DFT results

crystal, space group, case, theory, remark, result
TiSi₂, #70, "Zr substitutional on Si, lattice parameters ordered a < b < c", r2SCAN meta-GGA, not checked against measurements, "formation energy relative to the most stable Zr site in the extreme Ti-rich limit, where a native defect has zero formation energy 0.24 eV; formation energy relative to the most stable Zr site in the extreme Si-rich limit, where a native defect has zero formation energy 5.73 eV; formation energy relative to the most stable Zr site, at the midpoint of the chemical potential range 2.98 eV"
AlRu, #221, Zr substitutional on Al, r2SCAN meta-GGA, not checked against measurements, "formation energy relative to the most stable Zr site in the extreme Ru-rich limit, where a native defect has zero formation energy 0.00 eV; formation energy relative to the most stable Zr site in the extreme Al-rich limit, where a native defect has zero formation energy 0.00 eV; formation energy relative to the most stable Zr site, at the midpoint of the chemical potential range 0.00 eV"
NiSi, Pnma, Zr on Ni's site, r2SCAN meta-GGA, not checked against measurements, "formation energy relative to the most stable Zr site in the extreme Ni-rich limit, where a native defect has zero formation energy 2.87 eV; formation energy relative to the most stable Zr site in the extreme Si-rich limit, where a native defect has zero formation energy 0.00 eV; formation energy relative to the most stable Zr site, at the midpoint of the chemical potential range 0.76 eV"